When the thulium yttrium sulfide Tm6YS8 in Fm-3m is calculated with r²SCAN, the calculated density is 7.12 g cm⁻³, the energy relative to competing phases is 8 meV per atom and the density of states at the Fermi energy is 0.28 per eV per atom.